DFT results

Compound & Symmetry & Theory & Calculated minimum direct band gap [eV] \\
\hline
orthorhombic ScTaO4 & Cmmm & r2SCAN & 3.072 \\